Simulation summary

Calculations on Zr2FeSi2 in C2/m with r²SCAN yield a magnetic moment per atom of 0.00 μB/atom.
With r²SCAN, we obtain for PbPd₂Tb₂ in P4/mbm a modulus of rigidity (G) of 30 GPa and a Young's modulus of 81 GPa.
Calculations on aluminum-site beryllium (Be_Al) in SnAlAgSe₄ in I4̄ with the study of a defect (r²SCAN, along one configuration coordinate) yield a full width at half maximum of the defect emission at 300 K of 0.15 eV.
Calculations on BaCuSb in P63/mmc with r²SCAN yield a modulus of rigidity (G) of 32 GPa and a Young's modulus of 80 GPa.
Calculations on a (112̄0) slab of Rh₃Ni₂Ca in P6/mmm (non-spin-polarized) with r²SCAN yield a surface energy σ of 1.95 J m-2.
Calculations on LiRuAl2 in Fm-3m with GGA-PBEsol yield a V/N of 13.3 Å^3/atom.
With r²SCAN, we obtain for Hf₂BN in R3̄m a mass density of 12.81 g/cm^3, an E_compound − E_competing phases of 23 meV atom⁻¹, a cohesive energy (E_coh) of 7.31 eV per atom and a DOS at the Fermi level of 0.27 per eV per atom.
With r²SCAN+rVV10, we obtain for In₄HgMgSe₈ in F4̄3m a formation energy of -0.74 eV per atom.